DFT results

Calculations on orthorhombic Nb₄Cs₂O₁₁ (Imma) with r²SCAN yield a Cs 5p PDOS per atom integrated over occupied states of 6.0, an occupied Cs 5p band center relative to the valence band maximum of -6.39 eV, a Nb 4d PDOS per atom integrated over occupied states of 2.5, an occupied Nb 4d band center relative to the valence band maximum of -3.31 eV, an O 2p PDOS per atom integrated over occupied states of 4.9 and an occupied O 2p band center relative to the valence band maximum of -1.98 eV.
With r2SCAN+rVV10, we obtain for monoclinic GaY₆Te₅ (C2/m) a Te 5s PDOS per atom integrated over occupied states of 1.6, a centre of gravity of the occupied Te 5s states with respect to the Fermi energy of -12.70 eV, a Te 5p PDOS per atom integrated over occupied states of 4.5 and a centre of gravity of the occupied Te 5p states with respect to the Fermi energy of -4.35 eV.
Calculations on orthorhombic Gd₂TeO₆ (P2₁2₁2₁) with r²SCAN yield a Gd 5d PDOS per atom integrated over occupied states of 1.1, an occupied Gd 5d band center relative to the valence band maximum of -2.42 eV, a Gd 4f PDOS per atom integrated over occupied states of 7.1, an occupied Gd 4f band center relative to the valence band maximum of -2.08 eV, a Te 5s PDOS per atom integrated over occupied states of 0.7 and an occupied Te 5s band center relative to the valence band maximum of -8.67 eV.
Calculations on SrV6O11 (P21/m) with r2SCAN+U yield a V 3d PDOS per atom integrated over occupied states of 3.1, an occupied V 3d band center relative to the valence band maximum of -3.25 eV, an O 2p PDOS per atom integrated over occupied states of 5.0 and an occupied O 2p band center relative to the valence band maximum of -4.74 eV.
Calculations on LaNi2Cu (R3m) with r²SCAN yield a Cu 3d PDOS per atom integrated over occupied states of 9.7 and a centre of gravity of the occupied Cu 3d states with respect to the Fermi energy of -3.46 eV.
With r²SCAN, we obtain for rhombohedral Au₂PtBa₆S (R3) a S 3p PDOS per atom integrated over occupied states of 5.5 and a centre of gravity of the occupied S 3p states with respect to the Fermi energy of -3.39 eV.
With r2SCAN+rVV10, we obtain for Y3SbS (Pnma) an Y 4d PDOS per atom integrated over occupied states of 2.2, a centre of gravity of the occupied Y 4d states with respect to the Fermi energy of -2.26 eV, a Sb 5s PDOS per atom integrated over occupied states of 1.5, a centre of gravity of the occupied Sb 5s states with respect to the Fermi energy of -9.80 eV, a Sb 5p PDOS per atom integrated over occupied states of 3.8 and a centre of gravity of the occupied Sb 5p states with respect to the Fermi energy of -3.06 eV.
With r²SCAN, we obtain for hexagonal Bi₂Zr₆Sb (P6̄2m) a Sb 5s PDOS per atom integrated over occupied states of 1.4, a centre of gravity of the occupied Sb 5s states with respect to the Fermi energy of -10.76 eV, a Sb 5p PDOS per atom integrated over occupied states of 3.5 and a centre of gravity of the occupied Sb 5p states with respect to the Fermi energy of -4.16 eV.
Calculations on monoclinic Sn₂In₂Mg₃ (C2/m) with r²SCAN yield an In 5s PDOS per atom integrated over occupied states of 1.4, a centre of gravity of the occupied In 5s states with respect to the Fermi energy of -5.22 eV, an In 5p PDOS per atom integrated over occupied states of 2.4, a centre of gravity of the occupied In 5p states with respect to the Fermi energy of -3.02 eV, a Sn 5s PDOS per atom integrated over occupied states of 1.6 and a centre of gravity of the occupied Sn 5s states with respect to the Fermi energy of -7.17 eV.
With r2SCAN+rVV10, we obtain for monoclinic UNaRb₂Te₄ (P2/m) a Rb 4p PDOS per atom integrated over occupied states of 6.0, an occupied Rb 4p band center relative to the valence band maximum of -11.08 eV, a U 6d PDOS per atom integrated over occupied states of 2.6, a U 5f PDOS per atom integrated over occupied states of 2.9, an occupied U 5f band center relative to the valence band maximum of -0.79 eV and a Te 5s PDOS per atom integrated over occupied states of 1.7.
With r²SCAN, we obtain for tetragonal ZrTmSb (I4/mmm) a Tm 5d PDOS per atom integrated over occupied states of 2.2, a centre of gravity of the occupied Tm 5d states with respect to the Fermi energy of -2.04 eV, a Zr 4d PDOS per atom integrated over occupied states of 3.2, a centre of gravity of the occupied Zr 4d states with respect to the Fermi energy of -1.48 eV, a Sb 5s PDOS per atom integrated over occupied states of 1.4 and a centre of gravity of the occupied Sb 5s states with respect to the Fermi energy of -10.09 eV.
Calculations on monoclinic GeSe₂F₅ (C2/m) with r2SCAN+rVV10 yield a F 2p PDOS per atom integrated over occupied states of 5.6 and a centre of gravity of the occupied F 2p states with respect to the Fermi energy of -4.50 eV.
Calculations on monoclinic MoAmO₅ (P2₁/c) with r²SCAN yield an Am 6d PDOS per atom integrated over occupied states of 1.2, an occupied Am 6d band center relative to the valence band maximum of -3.91 eV, an Am 5f PDOS per atom integrated over occupied states of 5.9, an occupied Am 5f band center relative to the valence band maximum of -1.10 eV, a Mo 4d PDOS per atom integrated over occupied states of 3.4 and an occupied Mo 4d band center relative to the valence band maximum of -4.90 eV.
Calculations on Ba2Sr5Sb3O2 (I4/mmm) with r2SCAN+rVV10 yield an O 2p PDOS per atom integrated over occupied states of 5.4 and a centre of gravity of the occupied O 2p states with respect to the Fermi energy of -4.91 eV.
With r²SCAN, we obtain for Ni3Rh3Zn (R-3) a Ni 3d PDOS per atom integrated over occupied states of 8.8, a centre of gravity of the occupied Ni 3d states with respect to the Fermi energy of -2.20 eV, a Rh 4d PDOS per atom integrated over occupied states of 8.4, a centre of gravity of the occupied Rh 4d states with respect to the Fermi energy of -2.90 eV, a Zn 3d PDOS per atom integrated over occupied states of 10 and a centre of gravity of the occupied Zn 3d states with respect to the Fermi energy of -7.28 eV.
With r²SCAN, we obtain for monoclinic NpTl₃Cs₂O₆ (C2/m) a Cs 5p PDOS per atom integrated over occupied states of 5.9, an occupied Cs 5p band center relative to the valence band maximum of -7.54 eV, a Tl 6s PDOS per atom integrated over occupied states of 1.7, an occupied Tl 6s band center relative to the valence band maximum of -3.64 eV, a Tl 6p PDOS per atom integrated over occupied states of 0.7 and an occupied Tl 6p band center relative to the valence band maximum of -2.36 eV.
Calculations on orthorhombic MnSbO₆P (Pbcn) with r2SCAN+U yield a P 3p PDOS per atom integrated over occupied states of 1.1, an occupied P 3p band center relative to the valence band maximum of -6.17 eV, an O 2p PDOS per atom integrated over occupied states of 5.1 and an occupied O 2p band center relative to the valence band maximum of -3.61 eV.
With r²SCAN, we obtain for rhombohedral CrSc₃Na₃Se₈ (R3̄m) a Sc 3d PDOS per atom integrated over occupied states of 1.6, a Cr 3d PDOS per atom integrated over occupied states of 4.7, a centre of gravity of the occupied Cr 3d states with respect to the Fermi energy of -1.59 eV, a Se 4p PDOS per atom integrated over occupied states of 4.8 and a centre of gravity of the occupied Se 4p states with respect to the Fermi energy of -1.95 eV.
Calculations on monoclinic Bi₄AgS₇ (Cm) with r2SCAN+rVV10 yield an Ag 4d PDOS per atom integrated over occupied states of 9.6, a centre of gravity of the occupied Ag 4d states with respect to the Fermi energy of -3.83 eV, a Bi 6s PDOS per atom integrated over occupied states of 1.9, a centre of gravity of the occupied Bi 6s states with respect to the Fermi energy of -10.23 eV, a Bi 6p PDOS per atom integrated over occupied states of 2.2 and a S 3p PDOS per atom integrated over occupied states of 4.7.
With r2SCAN+rVV10, we obtain for orthorhombic SnPb₂S₃ (Imm2) a S 3p PDOS per atom integrated over occupied states of 4.6 and an occupied S 3p band center relative to the valence band maximum of -3.35 eV.
With r2SCAN+rVV10, we obtain for triclinic C₁₂H₁₄IN₆O₂S (P1̄) a N 2p PDOS per atom integrated over occupied states of 3.7, an occupied N 2p band center relative to the valence band maximum of -6.12 eV, a S 3p PDOS per atom integrated over occupied states of 1.3, an occupied S 3p band center relative to the valence band maximum of -8.12 eV, an I 5p PDOS per atom integrated over occupied states of 5.7 and an occupied I 5p band center relative to the valence band maximum of -1.25 eV.
With r²SCAN, we obtain for rhombohedral Zn₁₅Rh₂Ca₂ (R3̄m) a Rh 4d PDOS per atom integrated over occupied states of 8.8, a centre of gravity of the occupied Rh 4d states with respect to the Fermi energy of -2.08 eV, a Zn 3d PDOS per atom integrated over occupied states of 10 and a centre of gravity of the occupied Zn 3d states with respect to the Fermi energy of -7.62 eV.
With r²SCAN, we obtain for rhombohedral NbLaBa₂O₆ (R3̄) a Ba 5p PDOS per atom integrated over occupied states of 5.9, an occupied Ba 5p band center relative to the valence band maximum of -10.71 eV, a La 5d PDOS per atom integrated over occupied states of 1.3, an occupied La 5d band center relative to the valence band maximum of -2.13 eV, a La 4f PDOS per atom integrated over occupied states of 0.3 and an occupied La 4f band center relative to the valence band maximum of -1.08 eV.
Calculations on V4C3As (P63/mmc) with r²SCAN yield an As 4p PDOS per atom integrated over occupied states of 3.6 and a centre of gravity of the occupied As 4p states with respect to the Fermi energy of -4.49 eV.